We ran LAK on r2SCAN geometries on an O atom (bonded to 2 Ga and 1 Zn at 1.83 to 1.99 Å) (the higher in coupling of 2 such) in amorphous Ga-Zn mixed oxide with a molar Ga-to-Zn ratio of 2:1 (defect-free, quenched sample 4) (remark: such values missed their lab check; a learned potential made the glass) and found that its oxygen-17 quadrupolar coupling C_Q is 5.22 MHz. When gaseous InClI (name: chloroiodoindium) is calculated with binary-encounter-Bethe (BEB) theory on G0W0 levels//ωB97X-D3(BJ) (remark: not checked against measurements), the energy of the electron-impact ionisation cross-section maximum is 61 eV. When a Sn–H defect pair (Sn$_{Hf}$–H$_{i}$) in m-hafnium oxide (net spin 1 μB at charge 0 and 0 μB at charge -1, in a metastable form at charge -1) is calculated with DD-r2SCAN (remark: one charge is never the lowest (negative U)), the mass-weighted lattice relaxation ΔQ between the 0 and -1 charge states is 2.02 amu^½ Å and the maximum atomic displacement between charge states 0 and -1 is 0.18 Å. When a neutral Ge atom on C's site in H-covered diamond(001)-2×1 (1.01 nm² cell) is calculated with HSE06-D3(BJ)//r2SCAN+rVV10 (remark: r2SCAN+rVV10 missed its lab check), the energy change on moving the atom from the ninth to the sixth layer is -0.04 eV. We ran r2SCAN+rVV10 on wurtzite Zn0.67Mg0.33O with Sc on 8.33% of the cation sites and compensating vacancies on 4.17% of the cation sites (stress-free, one quasi-random Zn26Mg16Sc4O48 cell, single domain) (remark: functionals disagree widely) and found that its clamped-ion piezoelectric constant e33 is -0.32 C/m² and its internal-strain part of the piezoelectric stress constant e33 is 2.87 C/m². When a supported Sn5 cluster on low-cristobalite SiO$_2$(101) covered with OSiMe3 at 2.4 groups/nm² and OH at 2.4 groups/nm² (lowest form found, unreacted with the surface) is calculated with r2SCAN+rVV10 (remark: this method missed its lab check; an atom lies within the surface; may include a change of the surface itself; includes the cost of raising sunken adatoms to the surface), the cluster binding energy per atom vs. separated adatoms on the surface (positive = bound) is 1.90 eV and the ΔE for detaching one adatom to infinite separation on the surface is 2.61 eV. We ran DFT-r2SCAN on BP (F-43m) with C on 6.25% of the B sites (2.7×10²¹ cm⁻³) (periodic array of neutral dopants, at the undoped r2SCAN lattice, no spin-orbit coupling) (remark: not checked against measurements) and found that its E$_F$ − E$_C$ (rigid-band approximation, undoped host at the same electron concentration) is 0.468 eV and its electronic density of states at E$_F$ from the undoped band structure, rigidly filled with the same number of conduction electrons is 9.4e+21 per eV per cm³. When the recoil ejection of Ti from the surface of (100) surface of TiN, initially bare, with 22.4 oxygen atoms added per square nanometer (kick along the outward normal to the Ti atom, which has 5 Ti-O bonds to the surface and lies 2.15 Å below the highest atom, 0.71 nm² cell at 0 K) is calculated with r2SCAN molecular dynamics (remark: not checked against measurements; the free atom's calculated spin isn't the real one's), the min. recoil energy required for ejection is 14.3 eV and the threshold recoil energy divided by the unrelaxed removal energy is 0.99. We ran RPBE on r2SCAN geometries on Mg_i in amorphous Pd$_{80}$Si$_{20}$ (relaxed from the largest voids, mean over sites) (remark: not checked against measurements; a learned potential made the glass; other atoms move most in some hops) and found that its solution energy at the transition state of the lowest-barrier hop (bulk Mg reference) is -0.19 eV. When a Mg–Mg defect pair (Mg$_{Al}$–Mg$_{Al}$) in theta-alumina (charge 0, spin 1, on the Al site with 6 O at a mean 1.93 Å and the Al site with 6 O at a mean 1.93 Å, about Ci symmetry, nucleus: Al with 6 O at 1.87 to 1.96 Å, 1.96 Å from the atom with the most spin, mean of 2 alike) is calculated with DFT-HSE06 (remark: the isotropic part lacks core polarization), the smallest-magnitude principal value of the ²⁷Al hyperfine tensor is -6.61 MHz, the principal ²⁷Al hyperfine coupling of second-largest magnitude is -8.11 MHz and the aluminum-27 A-tensor principal value with the largest magnitude is -8.25 MHz. We ran transition-state theory on ωB97M-V//r2SCAN+rVV10 on the reaction SiHCl3(g) + H* → SiHCl2* + HCl(g) (exchange with a surface group; the molecule's Si atom gives one of its own H atoms to the leaving group, and takes the surface's) at a surface Sn atom next to Ge on H-terminated Ge(001)-(2×1) (2.56 nm² cell) (remark: not checked against measurements) and found that its log10 of the gas-surface reaction rate in s⁻¹ per free site at a reactant gas pressure of 1 Torr and 300 °C is -12.0, its log10 of the gas-surface reaction rate in s⁻¹ per free site at a reactant gas pressure of 1 Torr and 400 °C is -9.8, its log10 of the gas-surface reaction rate in s⁻¹ per free site at a reactant gas pressure of 1 Torr and 500 °C is -8.2, its lg(k/s⁻¹), intermediate → TS, at 300 °C is -3.9, its lg(k/s⁻¹), intermediate → TS, at 400 °C is -1.4 and its lg(k/s⁻¹), intermediate → TS, at 500 °C is 0.4. When SnS$_2$ (tin disulfide) (P$\bar{3}$m1, No. 164) (1T polytype, in tension along [2-1-10], other stresses relaxed) is calculated with r2SCAN+rVV10, the transverse strain ε$_⊥$ orthogonal to [01$\bar{1}$0] and the load under an applied tensile strain of 15% is -5.3 %. When the product complex of the gas-phase protolysis Al(CH3CH(CH3)O)(CH3)2 + CH3SH → Al(CH3S)(CH3)2 + CH3CH(CH3)OH (singlet) is calculated with ωB97X-D3(BJ), the relative entropy at 298 K and 1 bar (vs. separated reactants) is -182.1 J/(mol K) and the Hirshfeld group charge Q of the atoms originating from the first reactant is 0.05 e. When a surface Al atom (bonded to 6 Al, and to N of the adsorbate; 0.4 Å above the adsorbate-free surface's top heavy atom; one of 3 alike) beside reacted Sn(NMe2)4 (split into C6H18N3Sn (on Al) and C2H6N (on Al)) on clean Al(111) (coverage 0.91 per nm²) is calculated with r2SCAN on r2SCAN+rVV10 geometries (remark: other products may be lower), the ground-state Bader charge of Al is 0.81 e, the Bader charge on Al in the core-hole state, including the charge of the hole is -0.36 e and the spread of initial-state Al 2p3/2 binding-energy shifts over like sites (maximum minus minimum) is 0.19 eV. We ran r2SCAN+rVV10//rev-vdW-DF2 on the reaction CH3CH2OH* → CH2CH2OH* + H* on Ir(111) precovered with 1.9 (Cp) per nm² (1.61 nm² cell) (remark: the same calculation in rev-vdW-DF2 missed its lab check on clean surfaces' barriers; the layer has a lower arrangement that the search missed; it binds differently on the clean surface; the clean surface's cell may differ in width) and found that its TS energy shift, covered minus clean surface, gas-referenced is 0.34 eV. When an ordered monolayer of the alkyne C14H26 (R-C≡CH → RCC* + ½ H2, R = dodecyl) on bare Au(111) (4.58 molecules per nm², 1 per cell) is calculated with rev-vdW-DF2 (remark: this kind of calculation missed its lab check; such changes were mostly too negative; without the herringbone reconstruction), the WF shift vs. uncoated substrate is -2.21 eV.